hydrogen interstitial near the interface of nitrided SiO2 on polar 4H-SiC surfaces (in a-SiO2 at a distance of 3.5 Å from interface 1, where the 4H-SiC (0001) Si face meets nitrided SiO2, attached to 1 C when q = +1 and 1 Si when q = -1) was studied in HISS (remark: one site in one model; shallow levels aren't counted; its depth differs with its charge), where its stable charge with the Fermi level at the VBM of 4H-SiC equals 1 e and its stable charge with the Fermi level at the CBM of 4H-SiC equals -1 e.